[PET-OMat-S (machine-learned potential)] A15 Zr3Sn [Pm-3n], neutral Sn-on-Zr antisite, 32-atom cell, Sn-rich: formation energy = -0.79 eV
[r2SCAN meta-GGA] magnesium zinc oxide (Mg2ZnO3) [P2_1/m], neutral missing oxygen atom (v_O) (next to 5 Mg and 1 Zn), 24-atom cell, μi = μi(pure element): formation energy = 6.58 eV
[PW91] ordered Mg0.8Zn0.2O [I4/m], neutral missing oxygen atom (v_O) (next to 4 Mg and 2 Zn), 40-atom cell, μi = μi(pure element) (remark: doubtful: it includes the strain energy of another functional's geometry): formation energy = 5.81 eV
[optB86b-vdW] ordered Hf0.5Ti0.5S2, neutral missing titanium atom (v_Ti) in a sheet, 36-atom cell, μi = μi(pure element) (remark: doubtful: it includes the strain energy of another functional's geometry): formation energy = 7.87 eV
[SevenNet-l3i5+D3(BJ) (machine-learned potential)] ordered Sn0.5Si0.5O2 [C222_1], neutral native oxygen interstitial (O_i), 24-atom cell, μi = μi(pure element): formation energy = 1.45 eV
[SevenNet-l3i5 (machine-learned potential)] GeSi8C3 [P3m1], neutral missing carbon atom (v_C) (site 1 of 3), 36-atom cell, μi = μi(pure element) (remark: doubtful: it relaxed to a cell whose proportions differ from the given one's by over 8%): formation energy = 0.08 eV
[DFT (PBEsol)] hafnium nitride (HfN) [P6_3/mmc], neutral missing nitrogen atom (v_N), N-rich environment, 36 atoms per supercell: formation energy = 3.83 eV
[DFT (PBEsol)] Mo2RuN3 [Cc], neutral Mo vacancy (site 2 of 2), 36-atom cell, from the pure elements: formation energy = 1.03 eV
[DFT (PBEsol)] Sn2PtS3Se3 [Cm], neutral missing selenium atom (v_Se) (site 1 of 3), 36-atom cell, μi = μi(pure element) (remark: doubtful: it includes the strain energy of another functional's geometry): formation energy = 1.64 eV
[r2SCAN meta-GGA] InGaAl2N4 [Cm], neutral Ga vacancy (site 2 of 2), 32-atom cell, from the pure elements: formation energy = 7.29 eV
[r2SCAN meta-GGA] Os [P63/mmc], neutral Os vacancy, under +1.5% of biaxial strain in the (0001) plane, 36-atom cell, from the pure elements (remark: doubtful: it includes the strain energy of another functional's geometry): formation energy = 3.32 eV
[PET-OMat-S (machine-learned potential)] titanium ruthenium niobium oxide (TiRu2NbO8) [Cmm2], neutral niobium antisite on the ruthenium site (Nb_Ru) (site 1 of 2), 24-atom cell, μi = μi(pure element): formation energy = -4.62 eV